Computed values

With GGA-PBEsol, we obtain for InGaAlBSb4 in P222 a formation energy of 0.14 eV/atom. Calculations on AgAuIn$_4$ in P4/mmm, tetragonal with LDA (remark: doubtful: it includes the strain energy of another functional's geometry) yield a formation energy of -0.16 eV/atom.